DFT results

- monoclinic Ba₂Bi₂S₅ (100) surface (C2/m), 11.8 Å film: HISS+SOC calculated minimum direct band gap 1.206 eV
- hexagonal Mg₃PtGa₃Ge₂ (10-10) surface (P-62m), 5.8 Å film: r2SCAN nearest-neighbor distance averaged over all atoms 2.614 Å, slab thickness d between the centres of the outermost atoms 4.467 Å, shortest interatomic distance 2.533 Å
- tetragonal Rb₂LiDyBr₆ (P4/mmm): r²SCANh largest single-site spin moment (m_max) 4.856 μ_B
- tetragonal ScGeTaO₆ (100) surface (P4₂nm), 9.3 Å film: r²SCAN+D3(BJ) E_surf 1.41 J/m^2
- Li2GeS3 (Imm2): HSE06 calculated band gap E_g 2.35 eV
- WTi2O6 (C222), Sc substituting for W, 1 in 4: r2SCAN unit-cell edge length a 5.684 Å, b 10.16 Å, c-axis length 6.503 Å, mean dopant–neighbour distance over the 4 closest atoms 1.968 Å, volumetric strain based on volume per atom -0.020 %
- rhombohedral Mg₄Rh₂AuCu (R-3m), neutral antisite Rh on the Cu sublattice, 32-atom cell: r2SCAN avg. 1NN radial relaxation around the defect (+ outward, − inward) -0.029 Å, largest displacement magnitude among host-lattice atoms 0.034 Å
- Sc2WBiO8 (Cmmm), (010) surface, 6.9 Å film: r²SCAN+rVV10 E_surf 0.74 J/m^2
- tetragonal Nb₃Si₂ (P4/mbm), Zn atom occupying a Nb lattice site (6-fold site), 1 in 18: PBEsol energy of substitution 2.38 eV
- triclinic Pb₇S₄Se₃ (P1), As atom occupying a Se lattice site (site 2 of 3), 1 in 6: PBEsol unit-cell edge length a 4.228 Å, b 4.228 Å, c-axis length 21.09 Å, mean dopant–neighbour distance over the 6 closest atoms 2.992 Å, volumetric strain based on volume per atom -0.832 %
- orthorhombic Ba₃SnS₄ (Pmm2), neutral S vacancy defect (next to 6 Ba), 32-atom cell, from the pure elements: r2SCAN ΔE_f 4.72 eV
- monoclinic Cu₂I₃ (010) surface (Cc), 6.1 Å film: SevenNet-0 (machine-learned potential) E_surf 0.07 J/m^2
- tetragonal Co₂NiAl₃ (P4/mmm), neutral Al vacancy defect (next to 4 Co and 4 Ni), 24-atom cell: HSE06 DOS near E_F (about ±0.4 eV) 0.249 states/eV per atom
- hexagonal Ca₃Pt₂In₃ (10-10) surface (P-62m), 6.4 Å film: HSE06 (remark: doubtful: it includes the strain energy of another functional's geometry) E_surf 0.86 J/m^2
- monoclinic AgCuAlGaSe₂Te₂ (C2): TASK calculated band gap E_g 1.43 eV
- hexagonal GaP, Ir atom occupying a Ga lattice site, 1 in 18: r2SCAN energy of substitution 2.00 eV